Computed values

| formula | theory | remark | result |
|---|---|---|---|
| Pd solute in Ni at 600 K | r²SCAN | - | free energy of solute segregation to grain boundaries -0.395 eV; lowest site segregation energy ΔE_seg -0.669 eV; solute-induced volume change ΔV per solute atom 5.12 Å3 |
| HfSi2 on AlAs(110) | r2SCAN with HSE06 band edges | this method failed a lab check: a barrier's change between two contacts on one III–V crystal; this method failed a lab check: a barrier's change between two nitrides or other such compounds on Si or Ge | n-type Schottky barrier 0.483 eV; p-type Schottky barrier 1.51 eV |
| K2SiF6(111) with an As(0001) overlayer | r2SCAN+rVV10 | - | closest atomic contact across the interface 3.37 Å; interface dipole 0.376 eV |
| Cmcm Ta3N5(001) on R3m InSe(0001) | r2SCAN+rVV10 | - | interface separation energy 0.490 J m⁻²; closest atomic contact across the interface 2.91 Å; interface dipole 0.275 eV |